calcium cadmium zinc oxide (CaCdZn2O4) (Amm2), biaxially strained by +1.5% in the (010) plane by PBEsol+SOC => electron effective mass 0.19 m_e